We ran r2SCAN+rVV10 on La₂AsTe (space group R3̄m, No. 166) and found that its unscreened plasma frequency is 3.58 eV, its √⟨v_F²⟩ is 5.86 ×10⁵ m/s, its interconnect figure of merit ρλ is 23.4 ×10⁻¹⁶ Ω m², its minimum unscreened plasma frequency is 3.23 eV, its plasma frequency along the direction where it is highest is 3.74 eV and its product of resistivity and electron mean free path along the most favourable axis is 21.7 ×10⁻¹⁶ Ω m². When Ho₂PdGe₆ (space group Amm2, No. 38) is calculated with DFT-r2SCAN, the unscreened plasma frequency is 4.12 eV, the √⟨v_F²⟩ is 7.55 ×10⁵ m/s, the interconnect figure of merit ρλ is 23.8 ×10⁻¹⁶ Ω m², the minimum unscreened plasma frequency is 2.45 eV, the plasma frequency along the direction where it is highest is 4.99 eV and the product of resistivity and electron mean free path along the most favourable axis is 16.8 ×10⁻¹⁶ Ω m². When Ca₂Ni₂Ag (space group Immm, No. 71) is calculated with DFT-r2SCAN, the unscreened plasma frequency is 4.00 eV, the √⟨v_F²⟩ is 5.51 ×10⁵ m/s, the interconnect figure of merit ρλ is 17.5 ×10⁻¹⁶ Ω m², the minimum unscreened plasma frequency is 3.67 eV, the plasma frequency along the direction where it is highest is 4.53 eV and the product of resistivity and electron mean free path along the most favourable axis is 14.2 ×10⁻¹⁶ Ω m². We ran DFT-r2SCAN on FeAlAm₃S₇ (space group P6₃, No. 173) and found that its unscreened plasma frequency is 0.60 eV, its √⟨v_F²⟩ is 0.64 ×10⁵ m/s, its interconnect figure of merit ρλ is 99.1 ×10⁻¹⁶ Ω m², its minimum unscreened plasma frequency is 0.54 eV, its plasma frequency along the direction where it is highest is 0.69 eV and its product of resistivity and electron mean free path along the most favourable axis is 73.3 ×10⁻¹⁶ Ω m². When NbCuZn (space group I4mm, No. 107) is calculated with DFT-r2SCAN, the unscreened plasma frequency is 5.79 eV, the √⟨v_F²⟩ is 6.14 ×10⁵ m/s, the interconnect figure of merit ρλ is 9.47 ×10⁻¹⁶ Ω m², the minimum unscreened plasma frequency is 4.49 eV, the plasma frequency along the direction where it is highest is 6.35 eV and the product of resistivity and electron mean free path along the most favourable axis is 7.74 ×10⁻¹⁶ Ω m². We ran DFT-r2SCAN on MoZn₃ (space group Pm3̄m, No. 221) and found that its unscreened plasma frequency is 4.02 eV, its √⟨v_F²⟩ is 6.19 ×10⁵ m/s and its interconnect figure of merit ρλ is 20.8 ×10⁻¹⁶ Ω m². When Zn₂GaF₈ (space group P1̄, No. 2) is calculated with r2SCAN+rVV10, the unscreened plasma frequency is 0.78 eV, the √⟨v_F²⟩ is 0.74 ×10⁵ m/s, the interconnect figure of merit ρλ is 70.5 ×10⁻¹⁶ Ω m², the minimum unscreened plasma frequency is 0.29 eV, the plasma frequency along the direction where it is highest is 1.12 eV and the product of resistivity and electron mean free path along the most favourable axis is 43.1 ×10⁻¹⁶ Ω m². When Ta₆NbW (space group Cmmm, No. 65) is calculated with DFT-r2SCAN, the unscreened plasma frequency is 7.22 eV, the √⟨v_F²⟩ is 5.60 ×10⁵ m/s, the interconnect figure of merit ρλ is 5.64 ×10⁻¹⁶ Ω m², the minimum unscreened plasma frequency is 6.69 eV, the plasma frequency along the direction where it is highest is 8.13 eV and the product of resistivity and electron mean free path along the most favourable axis is 4.46 ×10⁻¹⁶ Ω m². We ran DFT-r2SCAN on MnCo₈ (space group I4/mmm, No. 139) and found that its unscreened plasma frequency is 6.26 eV, its √⟨v_F²⟩ is 5.31 ×10⁵ m/s, its interconnect figure of merit ρλ is 9.02 ×10⁻¹⁶ Ω m², its minimum unscreened plasma frequency is 6.14 eV, its plasma frequency along the direction where it is highest is 6.49 eV and its product of resistivity and electron mean free path along the most favourable axis is 6.86 ×10⁻¹⁶ Ω m². We ran DFT-r2SCAN on MnCo₃Sb₁₂ (space group R3̄, No. 148) and found that its unscreened plasma frequency is 1.66 eV, its √⟨v_F²⟩ is 3.87 ×10⁵ m/s, its interconnect figure of merit ρλ is 75.4 ×10⁻¹⁶ Ω m², its minimum unscreened plasma frequency is 1.46 eV, its plasma frequency along the direction where it is highest is 1.75 eV and its product of resistivity and electron mean free path along the most favourable axis is 68.8 ×10⁻¹⁶ Ω m². When HfZr₃Ge₂C₂ (space group P3m1, No. 156) is calculated with DFT-r2SCAN, the unscreened plasma frequency is 4.43 eV, the √⟨v_F²⟩ is 5.73 ×10⁵ m/s, the interconnect figure of merit ρλ is 15.9 ×10⁻¹⁶ Ω m², the minimum unscreened plasma frequency is 3.17 eV, the plasma frequency along the direction where it is highest is 4.93 eV and the product of resistivity and electron mean free path along the most favourable axis is 13.4 ×10⁻¹⁶ Ω m². We ran DFT-r2SCAN on CaRhB₄ (space group Cmmm, No. 65) and found that its unscreened plasma frequency is 2.90 eV, its √⟨v_F²⟩ is 5.15 ×10⁵ m/s, its interconnect figure of merit ρλ is 31.5 ×10⁻¹⁶ Ω m², its minimum unscreened plasma frequency is 2.69 eV, its plasma frequency along the direction where it is highest is 3.18 eV and its product of resistivity and electron mean free path along the most favourable axis is 26.8 ×10⁻¹⁶ Ω m². We ran r2SCAN+rVV10 on MgInBi (space group Pnma, No. 62) and found that its unscreened plasma frequency is 3.32 eV, its √⟨v_F²⟩ is 7.80 ×10⁵ m/s, its interconnect figure of merit ρλ is 37.5 ×10⁻¹⁶ Ω m², its minimum unscreened plasma frequency is 2.96 eV, its plasma frequency along the direction where it is highest is 3.63 eV and its product of resistivity and electron mean free path along the most favourable axis is 32.0 ×10⁻¹⁶ Ω m². We ran DFT-r2SCAN on ScZrIrCu (space group F4̄3m, No. 216) and found that its unscreened plasma frequency is 4.09 eV, its √⟨v_F²⟩ is 3.96 ×10⁵ m/s and its interconnect figure of merit ρλ is 11.9 ×10⁻¹⁶ Ω m². We ran DFT-r2SCAN on LaMgRh (space group Pnma, No. 62) and found that its unscreened plasma frequency is 2.48 eV, its √⟨v_F²⟩ is 3.17 ×10⁵ m/s, its interconnect figure of merit ρλ is 27.9 ×10⁻¹⁶ Ω m², its minimum unscreened plasma frequency is 1.92 eV, its plasma frequency along the direction where it is highest is 2.95 eV and its product of resistivity and electron mean free path along the most favourable axis is 19.4 ×10⁻¹⁶ Ω m². When SrNp₂F₁₁ (space group Ibam, No. 72) is calculated with r2SCAN+U, the unscreened plasma frequency is 0.43 eV, the √⟨v_F²⟩ is 0.59 ×10⁵ m/s, the interconnect figure of merit ρλ is 169 ×10⁻¹⁶ Ω m², the minimum unscreened plasma frequency is 0.09 eV, the plasma frequency along the direction where it is highest is 0.71 eV and the product of resistivity and electron mean free path along the most favourable axis is 63.8 ×10⁻¹⁶ Ω m².